We ran r²SCAN on HSE06 geometries on a vacancy of B next to interstitial H in BN (space group F-43m) (charge 0, spin 1, about C3v symmetry, nucleus: N with 1 H at 1.02 Å and 3 B at 1.55 Å, 2.76 Å from the atom with the most spin) (remark: in a test radical the isotropic part was over 25% off the all-electron value) and found that its ¹⁴N Fermi contact hyperfine constant is -2.45 MHz and its ¹⁴N anisotropic hyperfine constant b (A∥ = a + 2b) is -0.25 MHz. We ran r²SCAN on HSE06 geometries on Si on Al's site next to Y on Al's site in wurtzite AlN (space group P63mc) (charge 0, spin 1/2, about C1 symmetry, nucleus: N with 1 Si at 1.81 Å and 3 Al at 1.90 to 1.96 Å, 1.81 Å from the atom with the most spin) (remark: in a test radical the isotropic part was over 25% off the all-electron value) and found that its ¹⁴N Fermi contact hyperfine constant is 50.0 MHz and its ¹⁴N anisotropic hyperfine constant b (A∥ = a + 2b) is 2.86 MHz.